Ta2V4O9 (P-3c1) by r²SCAN → shear modulus G 68 GPa, Young's modulus (Y) 182 GPa
WNiP (P-62m) by r²SCAN → shear modulus G 93 GPa, Young's modulus (Y) 250 GPa
Ta3WCN3 (Pmm2) by r²SCAN → shear modulus G 267 GPa, Young's modulus (Y) 646 GPa
rock-salt ThC by r2SCAN+rVV10 → shear modulus G 79 GPa, Young's modulus (Y) 199 GPa
Hf2ZrAlC2 (P63/mmc) by r²SCAN → shear modulus G 126 GPa, Young's modulus (Y) 299 GPa
Ho2Pt3Al9 (Cmcm) by r²SCAN → shear modulus G 82 GPa, Young's modulus (Y) 204 GPa
ZrIn2 (I41/amd) by r²SCAN → shear modulus G 50 GPa, Young's modulus (Y) 128 GPa